In the lab, Al2SiO5 (sillimanite, Pnma) shows a formation enthalpy of -2589.1 kJ/mol. Al2SiO5 [C2/m] was studied in r2SCAN, where its formation energy from the elements equals -3.0 eV atom⁻¹.
Within r2SCAN, Ag3Mg3Sc4 [P4/nmm, tetragonal] is found to have a formation energy from the elements of -0.2 eV atom⁻¹.
Within r2SCAN, Hf2CdO5 [Cmcm, orthorhombic] is found to have a formation energy from the elements of -3.1 eV atom⁻¹.
BaTeO6S [P1, triclinic] was studied in r2SCAN, where its formation energy from the elements equals -1.9 eV atom⁻¹.
Zr3BN5 [C2/m, monoclinic] was studied in r2SCAN, where its formation energy from the elements equals -1.6 eV atom⁻¹.
Within r2SCAN, Han purple [I41/acd, tetragonal] is found to have a formation energy from the elements of -2.7 eV atom⁻¹.
Within r²SCAN+rVV10, Al3SbO6 [Cmc21, orthorhombic] is found to have a formation energy from the elements of -2.9 eV atom⁻¹.
Within r²SCAN+rVV10, HfInYTe5 [P-3, trigonal] is found to have a formation energy from the elements of -1.0 eV atom⁻¹.